r2SCAN gives Hf₄N₅ [I4/m] a G-modulus of 149 GPa and a Young's modulus E of 368 GPa.
the study of doping limits (r2SCAN+rVV10, against HSE06's band edges) predicts that Mg3ZnTeSe3 [P3m1] has a p-type doping limit above the VBM of -0.44 eV, an n-type doping limit (E_CBM − E_F) of 0.21 eV and a larger of the doping-limit offsets E_C − E_lim(n) and E_lim(p) − E_V of 0.21 eV.
r2SCAN gives Li₈HfO₆ [P6₃cm] a compression modulus of 75 GPa.
r2SCANh predicts that Cu8Cd7PdAl8S24 [P1] has a volumetric mass density of 4.07 g/cm3 and a decomposition energy (negative if stable) of 57 meV/atom.